Computed values

We ran r²SCAN+rVV10 on Ga3I [I-42d] and found that its incompressibility is 32 GPa. When NaSc3Ga4Zr2N10 [No. 160] is calculated with r2SCAN, the incompressibility is 169 GPa. We ran r2SCAN on Na3Ge5SbO14 [No. 150] and found that its incompressibility is 73 GPa. We ran r²SCAN+rVV10 on La6SnTe7 [No. 4] and found that its incompressibility is 55 GPa. We ran r2SCAN on V4CdC2 [No. 164] and found that its incompressibility is 178 GPa. When Ruddlesden-Popper Ba2SnO4 [I4/mmm] is calculated with r²SCAN+rVV10, the incompressibility is 115 GPa. We ran r2SCAN on Ti3Ge2Si2Se [I-4m2] and found that its incompressibility is 125 GPa. We ran r2SCAN on Heusler ScPd2Al and found that its incompressibility is 143 GPa. When CuAlGe2N4 [No. 7] is calculated with r2SCAN, the incompressibility is 197 GPa. When AgZnInTe3 [No. 8] is calculated with r²SCAN+rVV10, the incompressibility is 47 GPa. We ran r2SCAN on Zr2Pt2N [P-3m1] and found that its incompressibility is 166 GPa. When LiLaO2 [No. 14] is calculated with r2SCAN, the incompressibility is 108 GPa.